## gaseous CH2FCF3, name: 1,1,1,2-tetrafluoroethane
binary-encounter-Bethe (BEB) theory on G0W0 levels//ωB97X-D3(BJ) results
remark: not checked against measurements
Maxwellian electron-impact ionization rate coefficient at Te = 2 eV: 1.9e-17 m³/s
Maxwellian electron-impact ionization rate coefficient at Te = 3 eV: 3.3e-16 m³/s
Maxwellian electron-impact ionization rate coefficient at Te = 5 eV: 3.9e-15 m³/s
Maxwellian electron-impact ionization rate coefficient at Te = 10 eV: 3.3e-14 m³/s

## gaseous SiF2(OtBu), name: (tert-butoxo)difluorosilicon
binary-encounter-Bethe (BEB) theory on G0W0 levels//ωB97X-D3(BJ) results
remark: not checked against measurements
Maxwellian electron-impact ionization rate coefficient at Te = 2 eV: 2.1e-16 m³/s
Maxwellian electron-impact ionization rate coefficient at Te = 3 eV: 2.1e-15 m³/s
Maxwellian electron-impact ionization rate coefficient at Te = 5 eV: 1.6e-14 m³/s
Maxwellian electron-impact ionization rate coefficient at Te = 10 eV: 9.9e-14 m³/s